Simulation summary

Calculations on the reaction O-Si(OMe)3* + H2O → O-Si(OH)(OMe)2* + MeOH (co-reactant's ligand exchange; following O-H* + Si(OMe)4 → O-Si(OMe)3* + MeOH; the grafted Si is bonded to one O of the surface) on amorphous SiO2 with 4.1 OH per nm² (1.45 nm² cell) with transition-state theory on r2SCAN+rVV10 (remark: this method missed its lab check on barriers; a higher saddle may lie on the way; one patch of a glass that a learned potential made) yield a log10 of the number of barrier crossings per second per free site from the gas at 1 Torr, 100 °C of -5.0, a log10 of the number of barrier crossings per second per free site from the gas at 1 Torr, 200 °C of -3.8, a log10 of the number of barrier crossings per second per free site from the gas at 1 Torr, 300 °C of -3.0, a log10 of the number of barrier crossings per second per free site from the gas at 1 Torr, 400 °C of -2.4, a log10 of the rate coefficient in s⁻¹ for crossing the barrier out of the adsorbed state at 100 °C of -1.0 and a log10 of the rate coefficient in s⁻¹ for crossing the barrier out of the adsorbed state at 200 °C of 1.5.